DFT results

According to DFT-PBEsol, NaLi5P2 (P3m1) (+2% biaxial strain in the (0001) plane) has a lattice constant a of 4.360 Å, a lattice constant c of 7.948 Å, a density of 1.518 g/cm³, a mean distance to the nearest neighbour of 2.530 Å, a shortest distance from Na to its first shell of neighbours of 2.673 Å and a longest distance from Na to its first shell of neighbours of 2.973 Å. At the DFT-PBEsol level, rhombohedral Mg2Zn3O5 (R3m) (-3% biaxial strain parallel to (10-10)) shows a lattice constant a of 3.288 Å, a lattice constant c of 38.14 Å, a density of 4.685 g/cm³, a mean distance to the nearest neighbour of 1.952 Å, a shortest distance from O to its first shell of neighbours of 1.948 Å and a longest distance from O to its first shell of neighbours of 1.970 Å.